{"formula": "CaY₂Te₃", "sg": "P3̄m1", "xc": "DFT-PBEsol", "elastic constant C33 [GPa]": 77.76, "elastic constant C44 [GPa]": 46.27, "isotropic Poisson ratio (VRH)": 0.312, "isotropic aggregate VP [km/s]": 3.924, "aggregate shear-wave velocity VS [km/s]": 2.050, "θD^el [K]": 222.4}
{"formula": "ZrNbGa", "sg": "I4/mmm", "xc": "DFT (r2SCAN)", "density of states N(E) averaged over approximately EF ± 0.4 eV [states/eV per atom]": 0.751}
{"formula": "TiMoCo₆Al₄", "sg": "I4/mmm", "xc": "BEEF-vdW", "remark": "doubtful: it includes the strain energy of another functional's geometry", "E_mix (ref. MoCo₃Al₂ and TiCo₃Al₂, both P4/mmm) [meV atom⁻¹]": 31.77}
{"formula": "Ag₂In (010)", "sg": "Pnma", "case": "8.4 Å film", "xc": "r²SCAN+SOC", "remark": "doubtful", "density of states N(E) averaged over approximately EF ± 0.2 eV [states/eV per atom]": 0.295}
{"formula": "LaBrI₂", "sg": "Cmcm", "xc": "MACE-MPA-0+D3(BJ) (machine-learned potential)", "remark": "without LO-TO splitting", "ω_max(Γ) [cm⁻¹]": 161}
{"formula": "LaAg₂Al₃", "sg": "P6/mmm", "xc": "r²SCAN+SOC", "density of states N(E) averaged over approximately EF ± 0.4 eV [states/eV per atom]": 0.272}
{"formula": "PdNiCu (110)", "sg": "I4mm", "case": "5.6 Å film", "xc": "DFT-PBEsol", "surface energy σ [J/m²]": 2.06}
{"formula": "HfZrIr6B", "sg": "F-43m", "xc": "DFT (LDA)", "calculated band-gap energy [eV]": 0.00}
{"formula": "CuIn5", "sg": "I4/mcm", "case": "(100) surface, 7.0 Å film", "xc": "PET-OMat-S (machine-learned potential)", "surface energy σ [J/m²]": 0.38}
{"formula": "NdBr₃", "sg": "Cmcm", "case": "free-standing 2D crystal, 1 layer", "xc": "rVV10+SOC", "electron affinity χ [eV]": 6.18}
{"formula": "Ir3NiSi2", "sg": "Pmc21", "case": "Ga substituting for Si (next to 9 Ir and 1 Ni), 1 in 8", "xc": "r²SCAN+rVV10+SOC", "density of states N(E) averaged over approximately EF ± 0.4 eV [states/eV per atom]": 0.557}
{"formula": "Y₂CuGeBi", "sg": "P6₃/mmc", "case": "neutral Bi antisite on the Cu site (Bi(Cu)), 30-atom cell", "xc": "hybrid DFT (HSE06)", "density of states N(E) averaged over approximately EF ± 0.4 eV [states/eV per atom]": 0.232}
{"formula": "YZr4N4", "sg": "I4/m", "case": "(001) surface, 9.1 Å film", "xc": "hybrid DFT (HSE06)", "remark": "doubtful: it includes the strain energy of another functional's geometry", "surface energy σ [J/m²]": 1.55}
{"formula": "ordered Cs₀.₄Na₀.₄Li₀.₂Br", "sg": "C2/m", "xc": "PET-OMat-S+D3(BJ) (machine-learned potential)", "largest normal-mode wavenumber at the simulation cell's Brillouin-zone center [cm⁻¹]": 205.7}
{"formula": "2H-NbSe2", "sg": "P63/mmc", "xc": "r²SCAN+D3(BJ)-ATM", "density of states N(E) averaged over approximately EF ± 0.4 eV [states/eV per atom]": 0.706}
{"formula": "CaScSe₂", "case": "(100)-oriented film, about 8 Å thick ({110} on the underlying cubic axes), with Mg for the outermost Ca", "xc": "DFT-PBEsol", "mean nearest-neighbour (NN) spacing [Å]": 2.596, "thickness d from the bottommost to the topmost atom [Å]": 6.478, "distance from a substituent to the closest unsubstituted atom of the slab [Å]": 2.529}
{"formula": "WCr₂", "sg": "Fd3̄m", "case": "neutral Cr antisite on the W site (Cr(W)), 24-atom cell", "xc": "optPBE-vdW", "density of states N(E) averaged over approximately EF ± 0.4 eV [states/eV per atom]": 1.300, "spin polarization P close to the Fermi level [%]": 1.26, "total spin magnetic moment of the cell [Bohr magnetons]": 3.175, "largest local spin magnetic moment μ_spin [Bohr magnetons]": 2.079}
{"formula": "Fr₂ScAgCl₆", "sg": "I4/mmm", "xc": "r²SCAN0", "calculated widest DOS gap near the Fermi level EF [eV]": 6.053, "calculated gap between the highest occupied and lowest unoccupied levels [eV]": 6.053}
{"formula": "Sr2PbSnO", "sg": "P4/mmm", "xc": "SevenNet-l3i5 (machine-learned potential)", "θD^el [K]": 186.8}
{"formula": "BaLa₂SnO₆ (001)", "sg": "P2₁/c", "case": "13.1 Å film", "xc": "hybrid DFT (HSE06)", "electron affinity χ [eV]": 0.87}
{"formula": "Mn3Sn", "sg": "P63/mmc", "case": "(0001) surface, 8.5 Å film", "xc": "DFT (r2SCAN)", "density of states N(E) averaged over approximately EF ± 0.2 eV [states/eV per atom]": 0.881, "spin polarization P close to the Fermi level [%]": -43.53, "largest local spin magnetic moment μ_spin [Bohr magnetons]": 3.604}
{"formula": "Co₄CuAl₅ (101)", "sg": "P4/mmm", "case": "11.1 Å film", "xc": "HSE12s", "total magnetic moment per atom [Bohr magnetons per atom]": 0.59}
{"formula": "ordered K₀.₅Na₀.₅AgI₂", "sg": "I222", "xc": "PET-OMAD-S+D3(BJ) (machine-learned potential)", "V/N [Å³ per atom]": 32.5}
{"formula": "BaLaFeO₄ (100)", "sg": "I4mm", "case": "7.5 Å film", "xc": "hybrid DFT (HSE06)", "largest local spin magnetic moment μ_spin [Bohr magnetons]": 4.115}